Simulation summary

At the r2SCAN level, Ca2MgF6 (P312) shows a net magnetic moment μ of 0.0 μ_B/atom.